KHg2InSe4 (space group I222, orthorhombic) by r²SCAN+rVV10 => avg. Bader vol. (K) 22.5 Å3, avg. Bader vol. (Hg) 26.9 Å3, avg. Bader vol. (In) 20.0 Å3, avg. Bader vol. (Se) 35.4 Å3
CaMgPd2Ga2 (space group P-3m1, trigonal) by DFT-r2SCAN => plasma energy ħω_p 5.94 eV, root-mean-square Fermi velocity 8.44 ×10⁵ m/s, ρλ 12.4 ×10⁻¹⁶ Ω m², minimum plasma frequency 4.10 eV, max. plasma freq. 6.68 eV, figure of merit ρλ along the optimal transport axis 10.2 ×10⁻¹⁶ Ω m²
ScHfZrIn (space group P4/nmm) by DFT-r2SCAN => volume 22.4 A^3/atom
Ag3In2(AsO4)3 (space group C2/c) by DFT-r2SCAN => principal component of the electric field gradient at the indium site -6.94 ×10²¹ V/m², In quadrupolar asymmetry parameter η_Q 0.62, absolute value of eQV_zz/h at the indium nucleus 130 MHz, highest ν_NQR(In) 20.9 MHz